First-principles data

With HSE06-D3(BJ) on r2SCAN+rVV10 geometries, we obtain for one He atom on free-standing graphene with a six-atom hole (one ring) (in the van der Waals well) a size of the largest atomic moment that opposes the main one (in its PAW sphere) of 0.58 μB and a size of the largest atomic moment (in its PAW sphere) of 0.58 μB. With r2SCAN+rVV10, we obtain for one Ar atom on free-standing graphene with a six-atom hole (one ring) (in the van der Waals well) a size of the largest atomic moment that opposes the main one (in its PAW sphere) of 0.58 μB and a size of the largest atomic moment (in its PAW sphere) of 0.58 μB.